First-principles data

Ge (R-3m) | r2SCAN meta-GGA | energy of formation 0.1 eV/atom
Cs3GdI6 (R-3m, rhombohedral) | DFT (PBE) | energy of formation -1.5 eV/atom
tetragonal Ruddlesden-Popper Sr3Hf2O7 | HSE06 hybrid DFT | energy of formation -3.3 eV/atom
TcBr3 (technetium tribromide) (R-3c, rhombohedral) | r2SCAN+rVV10 | energy of formation -0.4 eV/atom
Li17Mn7SeO25 (Cm, monoclinic) | r2SCAN+U | energy of formation -2.1 eV/atom
Ag2ReO4 (P3m1, trigonal) | DFT (PBEsol) | energy of formation -1.0 eV/atom
TiPtGa (P6_3/mmc, hexagonal) | r2SCAN meta-GGA | energy of formation -0.9 eV/atom
Eu4IrPt3 (Pmm2, orthorhombic) | r2SCAN meta-GGA | energy of formation -0.8 eV/atom
Li7Lu8AgO16 (Cm, monoclinic) | HSE06 hybrid DFT | energy of formation -2.9 eV/atom
Ba2Ca2P2O (I4/mmm) | r2SCAN+rVV10 | energy of formation -1.9 eV/atom
KCr2O4 (P2_1/m, monoclinic) | r2SCAN+rVV10 | energy of formation -2.3 eV/atom
LuC8 (P6/mmm) | r2SCAN meta-GGA | energy of formation 0.1 eV/atom
Ni5W2O12 (P-31m, trigonal) | r2SCAN+U | energy of formation -1.6 eV/atom
Ca3B2N4 (Immm, orthorhombic) | r2SCANh | energy of formation -1.3 eV/atom; vs measured: Ca3B2N4 (phase not stated): formation enthalpy -1062.1 kJ/mol, or -1.2231 eV/atom (298 K, oxide melt solution calorimetry)
Mg2Ru3PdSn2 (P-4m2) | r2SCAN meta-GGA | energy of formation -0.3 eV/atom
ZnSc2Te4 (Fd-3m, cubic) | r2SCAN+rVV10 | energy of formation -1.2 eV/atom
NdThGeP (I-4m2, tetragonal) | r2SCAN+rVV10 | energy of formation -1.4 eV/atom
LiHf2Al3 (R-3m, rhombohedral) | r2SCAN meta-GGA | energy of formation -0.4 eV/atom
SrLu2ZnO5 (Immm, orthorhombic) | HSEsol | energy of formation -3.0 eV/atom
CsBa2IO6 (P4/nmm, tetragonal) | DFT (PBE) | energy of formation -1.7 eV/atom
Li3(BF4)F2 (C2) | HSE06 hybrid DFT | energy of formation -3.0 eV/atom
Y2Au2Zn (Immm, orthorhombic) | r2SCAN meta-GGA | energy of formation -0.7 eV/atom
Mn3Co2NiP3 (Amm2, orthorhombic) | DFT (PBE) | energy of formation -0.6 eV/atom
Ba3YbTa2O9 (P-3m1, trigonal), spin polarisation off | r2SCANh | energy of formation -3.3 eV/atom
LuCd2TaO6 (R3, rhombohedral) | r2SCANh | energy of formation -2.6 eV/atom
KCrSe2 (Fd-3m, cubic) | r2SCAN meta-GGA | energy of formation -1.0 eV/atom
Ag2SnTe2 (P-3m1, trigonal) | r2SCAN+rVV10 | energy of formation -0.1 eV/atom
Zr2NBr2 (P-3m1, trigonal) | r2SCAN+rVV10 | energy of formation -1.7 eV/atom
AgTcF7 (P-1, triclinic) | r2SCAN+rVV10 | energy of formation -2.0 eV/atom
Cs2Cu3SnF12 (R-3m) | r2SCAN meta-GGA | energy of formation -2.4 eV/atom
Cs3Co2O5 (C2/m, monoclinic) | r2SCAN meta-GGA | energy of formation -1.4 eV/atom
AuVO4 (C2/c, monoclinic) | DFT (PBE) | energy of formation -1.4 eV/atom